Rh₈Sr₇BaTe₈O₄₈ (C2, monoclinic) was studied in r2SCAN, where its E_f equals -1.61 eV per atom.
Sc3Ti5N8 (R-3m) was studied in r2SCAN+rVV10, where its E_f equals -2.11 eV per atom.
Rb₂SbBr₅ (I4mm, tetragonal) was studied in r2SCAN+rVV10, where its E_f equals -1.35 eV per atom.
the gallium tin bismuth telluride Ga₄SnBi₂Te (I-42m, tetragonal) was studied in r2SCAN+rVV10, where its E_f equals -0.08 eV per atom.
Within r2SCAN+rVV10, Mg (Fm-3m) is found to have an E_f of 0.02 eV per atom.
the iron gallium silicide Fe₃GaSi₂ (P2₁2₁2₁, orthorhombic) was studied in r2SCAN, where its E_f equals -0.16 eV per atom.
the Fe-Bi compound FeBi₂ (I4/mcm, tetragonal) was studied in r2SCAN, where its E_f equals 0.36 eV per atom.
Within r2SCAN, Sm2BeGa2O7 (P-421m) is found to have an E_f of -2.90 eV per atom.
Within r2SCAN, the V-Cu compound V₂Cu (P2₁/m, monoclinic) is found to have an E_f of 0.02 eV per atom.
Within r2SCAN, the strontium hafnium nitride Sr₇HfN₆ (Pbcn, orthorhombic) is found to have an E_f of -0.96 eV per atom.
Within r2SCAN, CuHg2GaTe4 (I-4) is found to have an E_f of -0.27 eV per atom.
Within r2SCAN0, Sn8Ge7TaF48 (Fmmm) is found to have an E_f of -2.64 eV per atom.
WB4 (P63/mmc) was studied in r2SCAN+rVV10, where its E_f equals -0.25 eV per atom.
the Y-Pt-In compound Y₂Pt₃In₅ (Cmc2₁, orthorhombic) was studied in r2SCAN, where its E_f equals -0.86 eV per atom.
the magnesium cadmium tin sulfide Mg₈Cd₁₅SnS₂₄ (P1, triclinic) was studied in r2SCANh, where its E_f equals -1.09 eV per atom.
Within r2SCAN, Al₂SrSiO₃N₂ (P2₁2₁2₁, orthorhombic) is found to have an E_f of -2.44 eV per atom.
Within r2SCAN, the thorium iridium boride Th₂Ir₅B₄ (Fmmm, orthorhombic) is found to have an E_f of -0.76 eV per atom.
the barium magnesium phosphide BaMg₂P₂ (P-3m1, trigonal) was studied in r2SCAN+rVV10, where its E_f equals -1.13 eV per atom.
tetragonal double perovskite WCaSr₂O₆ was studied in r2SCAN+rVV10, where its E_f equals -3.10 eV per atom.
CuNb4Te2Se6 (C2/m) was studied in r2SCAN+D4, where its E_f equals -0.81 eV per atom.
the Mg-Ag-In compound Mg₃Ag₇In₂ (I4/mmm, tetragonal) was studied in r2SCAN, where its E_f equals -0.15 eV per atom.
the Ni-Pt compound Ni₅Pt₄ (I4/mmm, tetragonal) was studied in r2SCAN+rVV10, where its E_f equals -0.09 eV per atom.
Within HSE06+D3, SnHgCu₂Te₂Se₂ (C2, monoclinic) is found to have an E_f of -0.26 eV per atom.
Within r2SCAN, the Ta-Nb-Au compound TaNb₂Au (Cmmm, orthorhombic) is found to have an E_f of -0.12 eV per atom.
Within PBE0, Zr₇VP₁₆O₅₆ (P-1, triclinic) is found to have an E_f of -2.74 eV per atom.
Within r2SCAN, the barium zinc indium oxide Ba₃Zn₅In₂O₁₁ (F-43m, cubic) is found to have an E_f of -2.07 eV per atom.
Within r2SCAN, the La-Mg-Co compound La₂MgCo₂ (Cmmm, orthorhombic) is found to have an E_f of -0.03 eV per atom.
the Sc-Rh-In compound Sc₄RhIn₃ (P4/mmm, tetragonal) was studied in revTPSS, where its E_f equals -0.62 eV per atom.
Heusler GaHfNi₂ was studied in r2SCAN, where its E_f equals -0.56 eV per atom.
Within r2SCANh, Ag8MgZn15Ga8S32 (I-4) is found to have an E_f of -0.86 eV per atom.
Within r2SCAN+rVV10, olivine-type ZnEr₂S₄ is found to have an E_f of -1.99 eV per atom.
Within HSEsol, SnCd₇Ag₁₆Si₈S₃₂ (Cm, monoclinic) is found to have an E_f of -0.56 eV per atom.